Simulation summary

Cs3KPb2O6 [Pm] by PBEsol (remark: doubtful: the cell and its end members may not have kept one structure) → E_mix (ref. Cs2PbO3 and K2PbO3, both Cmcm) 3.940 meV/atom